Computed values

## HfI4 on a Si(100)-(2×1) slab whose dimer atoms each carry one Cl, molecular adsorption, coverage 0.85 nm⁻²
ωB97M-V//r²SCAN+rVV10 results
remark: not checked against measurements; at best metastable, as a reacted form is lower in r2SCAN+rVV10
E_ads (negative for stable adsorption): -0.52 eV

## B-tantala, Na_i center
r2SCAN results
Bader charge of the Na atom in charge state +1: 0.85 e

## Cu in Fm-3m, N-S pair (interstitial N and S on Cu's site), 108-site supercell, 3.36 Å apart, sharing no host neighbours, N beside 6 Cu
r2SCAN results
S off-site displacement: 0.32 Å

## bare TiN(100), reaction [C6H6N]* + Zr(NMe2)4 → NMe2* + [C6H6N]Zr(NMe2)3 (Zr(NMe2)4 = tetrakis(dimethylamido)zirconium) at a full inhibitor layer of aniline (bound by aniline → C6H6N* + ½ H2; 4.5 per nm²), 1.78 nm² cell
optB88-vdW//r²SCAN+rVV10 results
remark: not checked against measurements; from a constrained structure, not a true saddle; its electronic state is in doubt
activation barrier relative to the adsorbed state: 4.29 eV

## bixbyite In2O3 in Ia-3, Ta on In's site, on the 24d site with 6 O neighbours at a mean 2.19 Å
DD-RSH-CAM results
shortest Ta–O bond length, q = +2: 1.95 Å
Ta dopant offset from the lattice site at q = +2: 0.01 Å

## amorphous In-Ga-Zn oxide (In:Ga:Zn = 4:2:3), Zn atom (bonded to 4 O; 2.45 Å from the defect) at interstitial H (charge +1; as a hydroxyl; nearest metals Zn at 2.4 Å, In at 2.5 Å, Zn at 2.6 Å, In at 2.7 Å and Ga at 3.0 Å)
HSE06 on r²SCAN geometries results
remark: such values missed their lab check; a learned potential made the glass
QCC C_Q for Zn-67: 44.4 MHz

## amorphous InGaZnO_x (In/Ga/Zn molar ratio 4/1/1), Zn atom (neighbours O at 1.92, 1.95, 2.15 and 2.24 Å; H at 1.91 Å; nearest metal In at 2.76 Å; 1.9 Å from the defect) at an O vacancy holding one H (charge +1; as H on metal; the missing O was bonded to 3 In and 1 Zn; nearest metals Zn at 1.9 Å, In at 2.1 Å, In at 2.2 Å, In at 2.4 Å and In at 3.6 Å)
r2SCAN results
remark: not checked against measurements; a learned potential made the glass; without the cell's charged background, about 0.2 eV higher per unit of positive charge; with the core hole its sign may differ
Zn 1s binding energy shift without final-state effects, relative to the Zn average in the defect-free film: 0.94 eV
Zn 1s BE shift (initial state only, same atom, defective minus pristine): 0.43 eV

## the gas-phase reaction [AlH2(NMe2)]2 → 2 AlH2(NMe2)
ωB97M(2)//PBE0-D3(BJ) results
remark: not checked against measurements
dissociation enthalpy ΔH at 298 K: 227.3 kJ/mol

## unimolecular decomposition of the isolated, weakly bound NH2Cl⁻ complex to NHCl⁻ and atomic H
ωB97M-V//ωB97X-D3(BJ) results
remark: not checked against measurements
dissociation energy at 0 K: 4.08 eV

## MgO in the rock-salt structure, (111) layer biaxially strained by +2%, R-3m space group
LDA results
remark: not checked against measurements
calculated E_g: 4.58 eV

## the aqueous cleavage of the Si-O bond of Si(OSiH3)2(OH)-OSiH3 (a cluster model of SiO2) by HF with H3PO4, 3 further explicit waters, etchant at 1 mol/L, its parts already together, associative path
B3LYP-D4/C-PCM results
remark: this method missed its lab check
G(top) − G(bottom) at 25 °C for the two points that set the ωB97M-V barrier: 66.8 kJ/mol

## methylated amorphous SiO2 (a model of SiOCH), with 2.8 Si-CH3 and 1.4 OH per nm², reaction O-H* + BuCHCH2 → O-(BuCHCH2·H)* (BuCHCH2 = 1-hexene), 1.45 nm² cell
r²SCAN+rVV10 results
remark: this method missed its lab check on barriers; one patch of a glass that a learned potential made; the slab may have a lower form
activation barrier relative to the adsorbed state: 1.85 eV
energy of the transition state with respect to the separated reactants: 1.18 eV